First-principles data

compound, theory, remark, bond dissociation energy D_0 [eV]
gas-phase dissociation HfCpBr → HfBr + Cp, PBE0-D3(BJ)//ωB97X-D3(BJ), not checked against measurements; a ground state's spin is unsure, 4.75